ωB97M-V//ωB97X-D3(BJ) run on gas-phase ion-pair formation e⁻ + Cu(nacnac)(OH2) → Cu(OH2)⁻ (as loosely held pieces) + nacnac⁺ (rearranged) + e⁻, nacnac: N,N'-dimethyl-2,4-pentanediiminato (remark: not checked against measurements) finished: E_th (thermochemical, 0 K) = 6.71 eV